Simulation summary

Ni on the Cu site at the CSL interface between Al-terminated θ-CuAl$_{2}$(001) and Ta-terminated TaN(0001) in the WC structure, site of lowest segregation energy, one solute atom per 1.08 nm², near-coincidence match of 3:15 surface cells, in-plane rotation 15°, misfit accommodated by straining TaN 0.1% and -3.7% | r2SCAN (remark: an idealized interface, with no sites tried inside the TaN) | minimum Ni-Al distance from the solute 2.35 angstrom | minimum Ni-Cu distance from the solute 2.37 angstrom | Ni solute charge from Bader analysis -3.54 e | volume of the Voronoi polyhedron around the Ni solute 12.1 Å³